At the r2SCAN+rVV10 level, a-Si68H14O10N8 (density 2.371 g/cm³) (remark: a learned potential made the glass) shows a cv (harmonic, 100 K) of 0.288 kJ/(kg K), a cv (harmonic, 150 K) of 0.454 kJ/(kg K), a cv (harmonic, 200 K) of 0.588 kJ/(kg K), a cv (harmonic, 250 K) of 0.690 kJ/(kg K), a cv (harmonic, 300 K) of 0.768 kJ/(kg K) and a cv (harmonic, 400 K) of 0.873 kJ/(kg K).
At the r2SCAN+rVV10 level, a-Si0.92Zr0.08O0.23N1.18 (remark: a learned potential made the glass) shows a cv (harmonic, 100 K) of 0.164 kJ/(kg K), a cv (harmonic, 150 K) of 0.303 kJ/(kg K), a cv (harmonic, 200 K) of 0.431 kJ/(kg K), a cv (harmonic, 250 K) of 0.543 kJ/(kg K), a cv (harmonic, 300 K) of 0.639 kJ/(kg K) and a cv (harmonic, 400 K) of 0.781 kJ/(kg K).
At the r2SCAN meta-GGA level, amorphous Fe44Co37Nb12Si7 alloy (remark: a learned potential made the glass; some cells are partly ordered) shows a cv (harmonic, 500 K) of 0.406 kJ/(kg K) and a cv (harmonic, 600 K) of 0.410 kJ/(kg K).
According to r2SCAN+rVV10, a-C33Si67 (density 2.599 g/cm³) (remark: a learned potential made the glass) has a cv (harmonic, 100 K) of 0.217 kJ/(kg K), a cv (harmonic, 150 K) of 0.393 kJ/(kg K), a cv (harmonic, 200 K) of 0.541 kJ/(kg K), a cv (harmonic, 250 K) of 0.657 kJ/(kg K), a cv (harmonic, 300 K) of 0.746 kJ/(kg K) and a cv (harmonic, 400 K) of 0.864 kJ/(kg K).